Ti2Pt2InBi (space group I-42d) by DFT-PBEsol => average volume per atom 20.1 Å^3/atom
Y6AlSb2 (space group P-62m), (10-10) face, 14.1 Å slab by PET-OMAD-S (machine-learned potential) => surface energy σ 0.85 J/m²